Calculated properties

When the gas-phase reaction Ga(NMe2)3 + NH3 → Ga(NH2)(NMe2)2 + HNMe2 is calculated with ωB97M(2)//PBE0-D3(BJ) (remark: not checked against measurements; the barrier from the reactants' complex may be much higher), the single-step enthalpy barrier at 298 K from separated reactants is 2.6 kJ mol⁻¹. When Ir on Si's site in alpha-quartz SiO2 in P3221 (net spin 2 μB at charge -3 and 1 μB at charge -4) is calculated with HISS (remark: the spin is unsure; an unsure charge correction; such values missed their lab check), the emission FWHM at 0 K for hole capture in charge state -4 is 0.59 eV.